Simulation summary

When ScTiN$_2$ (space group R$\bar{3}$m, No. 166) is calculated with r2SCAN, the phonon free energy at 50 K is 73 meV atom⁻¹, the phonon free energy at 100 K is 73 meV atom⁻¹, the phonon free energy at 200 K is 68 meV atom⁻¹, the phonon free energy at 298 K is 56 meV atom⁻¹, the phonon free energy at 600 K is -14 meV atom⁻¹ and the phonon free energy at 1000 K is -162 meV atom⁻¹.

We ran r2SCAN on rhombohedral boron carbide and found that its phonon free energy at 50 K is 139 meV atom⁻¹, its phonon free energy at 100 K is 139 meV atom⁻¹, its phonon free energy at 200 K is 138 meV atom⁻¹, its phonon free energy at 298 K is 135 meV atom⁻¹, its phonon free energy at 600 K is 102 meV atom⁻¹ and its phonon free energy at 1000 K is 14 meV atom⁻¹.

When BaMn$_2$Bi$_2$ (space group I4/mmm, No. 139) is calculated with r2SCAN+rVV10, the phonon free energy at 50 K is 17 meV atom⁻¹, the phonon free energy at 100 K is 9 meV atom⁻¹, the phonon free energy at 200 K is -22 meV atom⁻¹, the phonon free energy at 298 K is -65 meV atom⁻¹, the phonon free energy at 600 K is -241 meV atom⁻¹ and the phonon free energy at 1000 K is -535 meV atom⁻¹.

When In2SbAs (space group P-4m2) is calculated with r2SCAN+rVV10, the phonon free energy at 50 K is 23 meV atom⁻¹, the phonon free energy at 100 K is 16 meV atom⁻¹, the phonon free energy at 200 K is -10 meV atom⁻¹, the phonon free energy at 298 K is -47 meV atom⁻¹, the phonon free energy at 600 K is -206 meV atom⁻¹ and the phonon free energy at 1000 K is -476 meV atom⁻¹.